Calculated properties

C-type yttrium oxide, complex of an oxygen self-interstitial and an oxygen self-interstitial, charge 0, C1 symmetry by PBEsol at r²SCAN's lattice -> minimum O-O bond distance at the defect site 1.461 Å, 2nd-shortest O-O bond length at the defect 1.470 Å